Simulation summary

Task: estimate the r2SCAN+rVV10 result for Tl3Y2PuS6 in C2/m.
Answer: electron effective mass m_e* at 3° from a 9.0 m₀ and effective mass of electrons along the crystallographic b axis 23 m₀

Q: What does HSE give for CsAsBrF3 in P-1?
A: The computed minimum direct band gap is 5.32 eV and the bandgap calculated with spin–orbit coupling (SOC) is 5.23 eV.

Q: What does r²SCAN give for Ta3Nb4Co6 in R-3m?
A: The mean Bader effective charge Q_B of Ta is 0.55 e, the mean Bader effective charge Q_B of Nb is 0.73 e and the mean Bader effective charge Q_B of Co is -0.76 e.

Q: What does r²SCAN give for RhZnIn2 in P6_3/mmc?
A: The N(E_F) is 0.21 per eV per atom.